Calculated properties

Compound & Symmetry & System & Theory & Band gap of the bands used, in HSE06 with spin-orbit coupling [eV] \\
\hline
Ca6CBi2 & #225 & temperature: 900, bands: hse06, carriers: holes, doping: 19 & r²SCAN's bands fitted to HSE06's (with spin-orbit coupling) & 0.76 \\
B1 PbTe & - & - & r²SCAN's bands fitted to HSE06's (with spin-orbit coupling) & 0.20 \\
sulvanite-type VCu3Te4 & #215 & temperature: 600, bands: hse06, carriers: holes, doping: 19 & r²SCAN's bands fitted to HSE06's (with spin-orbit coupling) & 1.05 \\
Sn2Ca6NF & #225 & - & r²SCAN's bands fitted to HSE06's (with spin-orbit coupling) & 0.51 \\
SnAl2ZnSb4 & #121 & temperature: 600, bands: hse06, carriers: holes, doping: 19 & r²SCAN's bands fitted to HSE06's (with spin-orbit coupling) & 0.75 \\
ZnCd2MgSb4 & #7 & temperature: 600, bands: hse06, carriers: holes, doping: 19 & r²SCAN's bands fitted to HSE06's (with spin-orbit coupling) & 0.56 \\
cubic AlSb & - & - & r²SCAN's bands fitted to HSE06's (with spin-orbit coupling) & 1.54 \\
PtGeTe & Pca21 & temperature: 600, bands: hse06, carriers: holes, doping: 19 & r²SCAN's bands fitted to HSE06's (with spin-orbit coupling) & 0.33 \\
Nb2BaTe4 & #57 & temperature: 600, bands: hse06, carriers: holes, doping: 19 & r²SCAN's bands fitted to HSE06's (with spin-orbit coupling) & 0.83 \\
Sb2Te3 & #62 & temperature: 600, bands: hse06, carriers: electrons, doping: 19 & r²SCAN's bands fitted to HSE06's (with spin-orbit coupling) & 0.66 \\
SnAl2In2Te4 & #5 & temperature: 600, bands: hse06, carriers: electrons, doping: 19 & r²SCAN's bands fitted to HSE06's (with spin-orbit coupling) & 1.60 \\
Bi4Te3S3 & #160 & - & r²SCAN's bands fitted to HSE06's (with spin-orbit coupling) & 0.10 \\